Computed values

AlAs [I4/mmm] was studied in WC, where its N(E) within ~0.4 eV of EF equals 0.339 states/eV per atom.

Ru3Pd3Al5Ga [Cmm2] was studied in PBEsol, where its N(E) within ~0.4 eV of EF equals 0.248 states/eV per atom.

ordered InSnSb0.25P0.75 [P-43m] was studied in PBEsol (remark: doubtful), where its N(E) within ~0.4 eV of EF equals 0.370 states/eV per atom.

Within HSE06+D3(BJ), ordered SnS1.2Te0.8 [P3m1] (-0.8% biaxial strain in the (0001) plane) is found to have a N(E) within ~0.4 eV of EF of 0.185 states/eV per atom.

Within SCAN+rVV10, Al6PSb5 [Pmmm] is found to have a N(E) within ~0.4 eV of EF of 0.458 states/eV per atom.

Within PBEsol, Ca4Fe4P4CN3 [I4mm] is found to have a N(E) within ~0.4 eV of EF of 0.438 states/eV per atom, a Hill shear modulus of 82.47 GPa, an E_VRH of 206.9 GPa, an elastic stiffness constant C11 of 266.9 GPa, an elastic stiffness constant C12 of 64.34 GPa and an elastic stiffness constant C13 of 82.01 GPa.

ordered Pd2Al1.5Ga1.5 [Pm] (Pm order with 61% unlike pairs) was studied in v2-sregTM, where its N(E) within ~0.4 eV of EF equals 0.264 states/eV per atom.

Within TM, Au3Ni4 [C2/m] (no spin) is found to have a N(E) within ~0.4 eV of EF of 1.888 states/eV per atom.

Within r2SCAN+SOC, La6As3PSe2 [C2/m] is found to have a N(E) within ~0.4 eV of EF of 0.316 states/eV per atom.

Mg4La4CdAg3In4 [P-43m] was studied in r2SCAN+SOC, where its N(E) within ~0.4 eV of EF equals 0.378 states/eV per atom.

BaCaZn2Bi4 [Imma] (on the lattice of BaCaCd2Bi4) was studied in PBEsol (remark: doubtful), where its N(E) within ~0.4 eV of EF equals 0.412 states/eV per atom.

Within PBEsol, CoIn2Ni9 [P4/mmm] is found to have a N(E) within ~0.4 eV of EF of 1.154 states/eV per atom, a spin polarisation of the electronic states near the Fermi level of -41.92 % and a highest spin magnetic moment among all atomic sites of 1.825 Bohr magnetons.

Within HSE06, Mg2NiGa3 [R-3m] is found to have a N(E) within ~0.4 eV of EF of 0.280 states/eV per atom.

Ti8CoIr [P2_1/m] (+2.25% shear strain between [001] and [100]) was studied in LDA, where its N(E) within ~0.4 eV of EF equals 1.329 states/eV per atom.

Within SG4, C4H6As10 [P2_1/c] (at 2 GPa) is found to have a N(E) within ~0.4 eV of EF of 0.111 states/eV per atom.

Fe2TlO3 [Cmcm] was studied in r²SCAN, where its N(E) within ~0.4 eV of EF equals 0.230 states/eV per atom, its spin polarisation of the electronic states near the Fermi level equals -80.83 % and its highest spin magnetic moment among all atomic sites equals 2.377 Bohr magnetons.

FeCoPd4Ni10 [C2/m] (-1% uniaxial strain along [010]) was studied in HSE06, where its N(E) within ~0.4 eV of EF equals 0.347 states/eV per atom, its spin polarisation of the electronic states near the Fermi level equals -42.63 % and its highest spin magnetic moment among all atomic sites equals 3.361 Bohr magnetons.

CdSn2S3 [I4/mmm] (I4/mmm order) was studied in TASK, where its N(E) within ~0.4 eV of EF equals 0.035 states/eV per atom.

Within LDA, ordered Zr0.5Ti0.5N [C2/m] is found to have a N(E) within ~0.4 eV of EF of 0.394 states/eV per atom.

ordered WVS0.5Te3.5 [P3m1] was studied in rev-vdW-DF2, where its N(E) within ~0.4 eV of EF equals 0.424 states/eV per atom, its spin polarisation of the electronic states near the Fermi level equals -5.99 % and its highest spin magnetic moment among all atomic sites equals 0.827 Bohr magnetons.

Within WC, MoNi5Si6 [P4mm] is found to have a N(E) within ~0.4 eV of EF of 0.367 states/eV per atom.

Within OFR2, Cr3W6Mo2 [C2/m] is found to have a N(E) within ~0.4 eV of EF of 0.689 states/eV per atom.

La2Pt8NiPd [P6/mmm] (+2% biaxial strain in the (10-10) plane) was studied in HSE06, where its N(E) within ~0.4 eV of EF equals 0.546 states/eV per atom.

Within PBEsol, ordered Pt2AgIn0.5Ga0.5 [P4/mmm] (+2% biaxial strain in the (001) plane) is found to have a N(E) within ~0.4 eV of EF of 0.288 states/eV per atom, a ΔE vs. the undeformed cell of 6.088 meV per atom and a direction-averaged in-plane stress σip (positive for tension) of 3.140 GPa.